DFT results

According to r2SCAN, missing O atom near the interface of a GeO2 film on Ge(111) (a-GeO2 side, 4.7 Å from interface 1, site with 2 Ge nearest neighbors) (remark: one site in one model; shallow levels aren't counted) has a charge state stable for all Fermi levels in the Ge band gap of 0.00 e.
At the PBEsol level, Co at the (21-31) twin boundary in hcp Ru (substituting for Ru, 1.07 solute atoms per nm²) (remark: the functionals differ on the solute's moment) shows a μ(Co solute) of 0.00 Bohr magnetons.
At the HSE06 level, N3≡Ga• + SH near the polar-face SiO2/GaN interface (0.7 Å deep in GaN, interface 1, Ga-face (0001) GaN/SiO2) (remark: one site in one model; shallow levels aren't counted; a lower structure may be missing; the passivant also bonds to other atoms; a nearby site is lower; a lower state of another sort isn't counted; its depth differs with its charge) shows an equilibrium trap charge state with the Fermi level at Ev of GaN of 2 e and a thermodynamically stable charge state at EF = E_CBM in GaN of 0.00 e.
At the LAK with a full core hole on r2SCAN geometries level, an O atom (neighbours Zn at 1.92 Å (which has 4 O), In at 2.03 Å (5 O), In at 2.08 Å (6 O)) in amorphous ternary oxide containing indium and zinc in a mole ratio of 1 to 2 (defect-free, melt-quenched sample 2, broadened by 1 eV, energy scale aligned to the experimental peak of ZnO) (remark: not checked against measurements; a learned potential made the glass) shows an absolute height of the 1st of 2 peaks in the oxygen K-edge absorption spectrum of 0.79 Mb and a maximum cross-section σ_max of O K-edge absorption peak 2 of 2 of 0.76 Mb.
At the r2SCAN ΔSCF on r2SCAN+rVV10 geometries level, a surface O atom (bonded to 2 H and Zn; donating 2 H bonds to O; 0.6 Å above the adsorbate-free surface's top heavy atom) beside reacted SiH2Cl2 (split into ClH2Si (on O) and Cl (on Zn)) on hydroxylated wurtzite ZnO(0001) (5.6 bridging OH/nm²) (adsorbate coverage of 0.92 per nm²) (remark: its lab check passed, but had no case like this; the slab has an unscreened polarization field; other products may be lower) shows a final-state (screening) contribution to the O 1s binding energy shift from the substrate line of 1.79 eV.
At the r2SCAN level, an O atom (bonded to 2 In, 1 Ga and 1 Zn; 3.50 Å from the defect) at an O vacancy with one H 2.7 Å away (charge -1; as H on metal; the missing O was bonded to 4 In; the metals nearest to the vacant site are In at 1.9 Å, In at 2.3 Å, In at 2.6 Å, In at 2.7 Å and In at 2.8 Å) in In-Ga-Zn oxide (amorphous, 3:1:1 metal atomic ratio) (remark: such values missed their lab check; a learned potential made the glass; it may ionize in a larger cell; metals trap two of the electrons, and in HSE06 such forms are almost never as stable as charge +1) shows a nuclear quadrupole coupling constant C_Q of ¹⁷O of 3.02 MHz and an EFG tensor asymmetry of 0.49.
According to r2SCAN-D4/SMD//B3LYP-D4, Ga-N bond breaking by HF(aq) plus H3O⁺(aq) in GaN modeled as a Ga(OH)F(H2O)-NHGa(OH)2(H2O) cluster (3 additional explicit water molecules, 1 M preassociated etchant, incoming ligand binds to the metal first) (remark: this method missed its lab check; includes the metal's uptake of water; the metal may hold too few waters; forms with a further bridge, which can be much lower, were left out) has a relative Gibbs energy of the pre-reactive complex (25 °C, separated reactants as zero) of -43.4 kJ mol⁻¹, a ΔG of the intermediate vs. separated reactants (bond intact, new ligand other than H2O on the metal, 25 °C) of -58.6 kJ mol⁻¹, a relative Gibbs energy of TS2 (Ga-N cleavage and H transfer, 25 °C, separated reactants = 0) of 15.3 kJ mol⁻¹ and a G(product complex) − G(separated reactants) at 25 °C of -93.8 kJ mol⁻¹.
At the HSE06 on r2SCAN geometries level, an O atom (bonded to 3 In and 1 Zn; 3.39 Å from the defect) at interstitial H (charge -1; as a hydroxyl; nearest metals In at 2.5 Å, In at 2.7 Å, In at 2.8 Å, In at 2.8 Å and In at 3.1 Å) in amorphous ternary oxide containing indium and zinc in a mole ratio of 1 to 1 (remark: such values missed their lab check; a learned potential made the glass; it may ionize in a larger cell; metals trap two of the electrons, and in HSE06 such forms are almost never as stable as charge +1) shows a nuclear quadrupole coupling constant C_Q of ¹⁷O of -1.86 MHz.